First-principles data

| crystal | system | functional | remark | result |
|---|---|---|---|---|
| N on C's site with added H near the interface of SiO2 on 4H-SiC(11-20) | 4H-SiC side, 2.4 Å from interface no. 1 | HISS | one site in one model; the passivant doesn't stay bonded at the defect; its depth differs with its charge; not checked against measurements | binding energy (positive if bound) relative to a free H atom (Fermi level at the VBM of 4H-SiC) 2.49 eV |
| Cu_Ga with added H near the a-Al2O3/a-InGaZnO4 interface | 1.9 angstroms inside the InGaZnO4 (amorphous) from interface 1 | hybrid DFT (HSE06) | one site in one model; includes a wider rearrangement of the stack; its depth differs with its charge; not checked against measurements | binding energy (positive if bound) relative to a free H atom (charge +2 before and after) 3.83 eV; binding energy (positive if bound) relative to a free H atom (charge +1 before and after) 4.32 eV; binding energy (positive if bound) relative to a free H atom (Fermi level at the VBM of amorphous InGaZnO4) 4.87 eV |
| oxygen vacancy with incorporated hydrogen near the interface between amorphous HfO2 and the amorphous In2O3 beneath it | 0.0 angstroms inside the HfO2 (amorphous) from interface 1 | hybrid DFT (HSE06) | one site in one model; a lower structure may be missing; the passivant doesn't stay bonded at the defect; includes a wider rearrangement of the stack; its depth differs with its charge; not checked against measurements | binding energy (positive if bound) relative to a free H atom (Fermi level at the VBM of amorphous In2O3) 5.75 eV; binding energy (positive if bound) relative to a free H atom (Fermi level at mid-gap of amorphous In2O3) 4.73 eV; binding energy (positive if bound) relative to a free H atom (Fermi level at the CBM of amorphous In2O3) 3.71 eV |
| H-decorated W_In defect in the near-interface region of a-Al2O3 on bixbyite In2O3(001) | site in bixbyite In2O3, depth 3.7 Å, origin at interface 1 | hybrid DFT (HSE06) | one site in one model; the passivant doesn't stay bonded at the defect; not checked against measurements | binding energy (positive if bound) relative to a free H atom (charge +3 before and after) 2.20 eV; binding energy (positive if bound) relative to a free H atom (charge +2 before and after) 1.77 eV; binding energy (positive if bound) relative to a free H atom (Fermi level at the VBM of bixbyite In2O3) 4.29 eV; binding energy (positive if bound) relative to a free H atom (Fermi level at mid-gap of bixbyite In2O3) 2.99 eV; binding energy (positive if bound) relative to a free H atom (Fermi level at the CBM of bixbyite In2O3) 2.02 eV |
| an O vacancy with added H near the interface of amorphous Al2O3 on amorphous InGaZn4O7 | 2.2 Å into the amorphous InGaZn4O7 from interface 1 | HISS | one site in one model; the passivant doesn't stay bonded at the defect; not checked against measurements | binding energy (positive if bound) relative to a free H atom (charge +1 before and after) 3.24 eV; binding energy (positive if bound) relative to a free H atom (Fermi level at the CBM of amorphous InGaZn4O7) 2.09 eV |
| C on O's site with added H near the interface of amorphous SiO2 on amorphous InGaZnO4 (model 2) | 1.7 Å into the amorphous SiO2 from interface 1 | DFT (r2SCAN) | one site in one model; the passivant doesn't stay bonded at the defect; its depth differs with its charge; not checked against measurements | binding energy (positive if bound) relative to a free H atom (charge +2 before and after) 3.29 eV |
| Si on In's site with added H near the interface of amorphous Al2O3 on amorphous In3GaZn2O8 | 2.3 Å into the amorphous In3GaZn2O8 from interface 1 | DFT (r2SCAN) | one site in one model; includes a wider rearrangement of the stack; not checked against measurements | binding energy (positive if bound) relative to a free H atom (Fermi level at the VBM of amorphous In3GaZn2O8) 4.44 eV; binding energy (positive if bound) relative to a free H atom (Fermi level at mid-gap of amorphous In3GaZn2O8) 3.85 eV; binding energy (positive if bound) relative to a free H atom (Fermi level at the CBM of amorphous In3GaZn2O8) 3.26 eV |
| oxygen vacancy with incorporated hydrogen near the interface between amorphous Al2O3 and the amorphous InGa3Zn2O8 beneath it | 0.3 angstroms inside the InGa3Zn2O8 (amorphous) from interface 1 | hybrid DFT (HSE06) | one site in one model; not checked against measurements | binding energy (positive if bound) relative to a free H atom (charge +1 before and after) 3.01 eV |
| oxygen vacancy with incorporated hydrogen near the interface between amorphous HfO2 and the amorphous InGaZn4O7 beneath it | 0.2 angstroms inside the HfO2 (amorphous) from interface 1 | hybrid DFT (HSE06) | one site in one model; includes a wider rearrangement of the stack; not checked against measurements | binding energy (positive if bound) relative to a free H atom (charge +1 before and after) 3.55 eV |
| an O vacancy with added H near the interface of amorphous HfO2 on amorphous In3GaZn2O8 | 0.1 Å into the amorphous HfO2 from interface 1 | DFT (r2SCAN) | one site in one model; a lower structure may be missing; the passivant doesn't stay bonded at the defect; includes a wider rearrangement of the stack; not checked against measurements | binding energy (positive if bound) relative to a free H atom (charge +2 before and after) 0.36 eV; binding energy (positive if bound) relative to a free H atom (Fermi level at the VBM of amorphous In3GaZn2O8) 4.64 eV; binding energy (positive if bound) relative to a free H atom (Fermi level at mid-gap of amorphous In3GaZn2O8) 4.05 eV; binding energy (positive if bound) relative to a free H atom (Fermi level at the CBM of amorphous In3GaZn2O8) 3.46 eV |
| Ga dangling bond (backed by two As and one O) with added H near the interface of Al2O3 on cation-terminated In0.5Ga0.5As(001) | 0.4 Å from interface 1 into the In0.5Ga0.5As, whose upper (001) face is cation-terminated and abuts Al2O3 | DFT (r2SCAN) | one site in one model; a lower structure may be missing; not checked against measurements | binding energy (positive if bound) relative to a free H atom (charge 0 before and after) 3.11 eV; binding energy (positive if bound) relative to a free H atom (Fermi level at the VBM of In0.5Ga0.5As) 2.55 eV; binding energy (positive if bound) relative to a free H atom (Fermi level at mid-gap of In0.5Ga0.5As) 2.64 eV; binding energy (positive if bound) relative to a free H atom (Fermi level at the CBM of In0.5Ga0.5As) 2.74 eV |
| Si vacancy with added H near the interface of HfO2/SiO2 on Si0.75Ge0.25(001) strained to Si | 3.1 Å deep in Si0.75Ge0.25, from interface 1 at its top (001) face bordering SiO2 | hybrid DFT (HSE06) | one site in one model; the defect moves or rebonds away from this site; an unsure charge correction; not checked against measurements | binding energy (positive if bound) relative to a free H atom (charge -4 before and after) 2.27 eV; binding energy (positive if bound) relative to a free H atom (Fermi level at the VBM of Si0.75Ge0.25) 2.27 eV; binding energy (positive if bound) relative to a free H atom (Fermi level at mid-gap of Si0.75Ge0.25) 2.27 eV; binding energy (positive if bound) relative to a free H atom (Fermi level at the CBM of Si0.75Ge0.25) 2.27 eV |